Task: estimate the PET-MAD-S 1.6 (machine-learned potential) result for a neutral Hf monovacancy in cubic perovskite barium hafnium sulfide (40-atom simulation cell, with respect to the elemental phases).
Answer: energy of formation 9.38 eV

Task: estimate the PBE+D3 result for a neutral Cd-on-Zn antisite defect in CdZnS2 in P-4m2 (32-atom simulation cell, with respect to the elemental phases) (remark: doubtful: it includes the strain energy of another functional's geometry).
Answer: energy of formation 0.41 eV

Q: What does DFT (r2SCAN) give for a neutral Zr monovacancy (site 2 of 2) in Zr2GeSiO8 in Cmm2 (24-atom simulation cell, with respect to the elemental phases) (remark: doubtful: it includes the strain energy of another functional's geometry)?
A: The energy of formation is 16.14 eV.

Q: What does PET-OMAD-S (machine-learned potential) give for a neutral C-on-N antisite in Nb2CN in Pmmn (32-atom cell, from the pure elements)?
A: The energy of formation is 1.08 eV.

Q: What does DFT-PBE give for a neutral Ti monovacancy (site 2 of 2) in HfTi2NbN4 in Pmm2 (32-atom simulation cell, with respect to the elemental phases) (remark: doubtful)?
A: The energy of formation is 2.36 eV.

Task: estimate the PET-OMat-S (machine-learned potential) result for a neutral As monovacancy (site 5 of 6) in Zr2As3P in Pm (24-atom simulation cell, with respect to the elemental phases).
Answer: energy of formation 2.10 eV

Q: What does SevenNet-l3i5 (machine-learned potential) give for a neutral Te interstitial in AuAgTe4 in P2/c (24-atom cell, from the pure elements)?
A: The energy of formation is 0.90 eV.

Task: estimate the PBE+D3(BJ) result for a neutral Se monovacancy (site 3 of 3) in In2Ga2SSe3 in P3m1 (32-atom simulation cell, with respect to the elemental phases).
Answer: energy of formation 3.02 eV

Task: estimate the PW91 result for a neutral Sn monovacancy (site 1 of 2) in epsilon-AuSn2 (tin-rich, 24 atoms/cell) (remark: doubtful: it includes the strain energy of another functional's geometry).
Answer: energy of formation 0.60 eV

Q: What does DFT-PBE give for a neutral Li monovacancy (site 2 of 2) in Li2CuMoWO8 in P1 (26-atom simulation cell, with respect to the elemental phases) (remark: doubtful)?
A: The energy of formation is 4.51 eV.

Q: What does DFT-PBE give for a neutral Te monovacancy (3-fold site) in GeSb2Se2Te2 in R3m (28-atom simulation cell, with respect to the elemental phases) (remark: doubtful: it includes the strain energy of another functional's geometry)?
A: The energy of formation is 1.38 eV.

Q: What does SevenNet-l3i5 (machine-learned potential) give for a neutral Rh-on-Pt antisite defect in RhPtO4 in Cmmm (24-atom simulation cell, with respect to the elemental phases)?
A: The energy of formation is -1.09 eV.

Task: estimate the DFT-PBE result for a neutral N vacancy in wurtzite AlN in P63mc (36-atom cell, N-rich).
Answer: energy of formation 5.93 eV

Task: estimate the rev-vdW-DF2 result for the neutral Cu interstitial in Sc2Ge2Te5 in P-3m1 (36-atom simulation cell, with respect to the elemental phases).
Answer: energy of formation 0.67 eV

Q: What does DFT (r2SCAN) give for a neutral N monovacancy (site 1 of 3) in Hf3Zr2N5 in R-3m (30-atom simulation cell, with respect to the elemental phases)?
A: The energy of formation is 3.61 eV.

Task: estimate the PBE+D3(BJ) result for the neutral H interstitial in Ga8Se7S in P3m1 (48-atom simulation cell, with respect to the elemental phases).
Answer: energy of formation 1.53 eV

Q: What does DFT-PBEsol give for a neutral Al-on-P antisite defect in 2H-aluminum phosphide (phosphorus-rich, 36 atoms/cell) (remark: doubtful)?
A: The energy of formation is 5.43 eV.

Q: What does DFT-PBEsol give for a neutral O interstitial in RuO2 in P42/mnm (24-atom cell, Ru-rich)?
A: The energy of formation is 4.59 eV.

Q: What does DFT (r2SCAN) give for a neutral Ba monovacancy (site 1 of 3) in Ba3CdF8 in Pm (24-atom simulation cell, with respect to the elemental phases) (remark: doubtful: it includes the strain energy of another functional's geometry)?
A: The energy of formation is 13.65 eV.

Q: What does DFT-PBEsol give for a neutral As monovacancy (next to 4 Ga) in Ga4AlAs5 in I-4 (30-atom simulation cell, with respect to the elemental phases)?
A: The energy of formation is 3.35 eV.

Task: estimate the r2SCAN+rVV10+SOC result for the neutral N interstitial in gamma-molybdenum monocarbide (molybdenum-rich, 36 atoms/cell) (remark: doubtful: it includes the strain energy of another functional's geometry).
Answer: energy of formation 3.21 eV

Task: estimate the DFT (LDA) result for a neutral Se monovacancy (site 3 of 3) in WMoSSe3 in P3m1 (24-atom simulation cell, with respect to the elemental phases) (remark: doubtful: it includes the strain energy of another functional's geometry).
Answer: energy of formation 3.41 eV

Task: estimate the SevenNet-0 (machine-learned potential) result for a neutral O self-interstitial in GeSi3O8 in C2 (24-atom simulation cell, with respect to the elemental phases).
Answer: energy of formation 2.01 eV

Q: What does PET-OMat-S (machine-learned potential) give for a neutral S vacancy in Sn2SSe in R-3m (32-atom cell, from the pure elements)?
A: The energy of formation is 1.72 eV.